r2SCAN predicts that N on O's site next to Ti on Hf's site in monoclinic HfO2 (space group P21/c) (charge -1, on the O site with 4 Hf at 2.14 to 2.25 Å) has a Bader charge of O (one atom 2.2 Å from the defect's centre) of -1.25 e, a Bader charge of O (mean over 2 atoms 2.3 Å from the defect's centre) of -1.33 e, a Bader charge of O (one atom 2.6 Å from the defect's centre) of -1.26 e, a Bader charge of Hf (one atom 2.6 Å from the defect's centre) of 2.60 e, a Bader charge of O (one atom 2.7 Å from the defect's centre) of -1.33 e and a Bader charge of Hf (one atom 2.7 Å from the defect's centre) of 2.61 e.

r²SCAN on r²SCAN+rVV10 geometries gives an O atom (bonded to C and Al; accepting an H bond from O; one of 2 alike) of intact adsorbed Al(OEt)3 on hydroxylated α-cristobalite SiO2(101) (single silanols, 4.9 OH/nm²) (areal coverage of 0.61 per square nanometer) a Bader charge of O (ground state) of -1.37 e, a Bader charge of O (with the core hole, counting its charge) of -0.76 e, an adsorbate's gain of Bader electrons with the core hole (which overstates the charge transfer) of 0.09 and a range of the initial-state O 1s shifts over the like atoms (highest less lowest) of 0.20 eV.